Simulation summary

formula & symmetry & case & functional & remark & work function [eV] \\
\hline
Au$_4$Ag$_3$In$_2$ & - & (001)-oriented film, ca. 8 Å thick, in the ordered crystal's own setting & PBEsol & - & 4.47 \\
AgBrCl & Cm & two-dimensional crystal, 2-layer stack & LDA & doubtful & 6.49 \\
BaIr$_2$B$_2$ & I4/mmm & (101)-oriented surface, t$_{film}$ = 7.4 Å & r2SCAN & - & 4.23 \\
BaPd$_2$InGe & P4/nmm & (100)-oriented surface, t$_{film}$ = 4.5 Å & HSEsol & - & 3.12 \\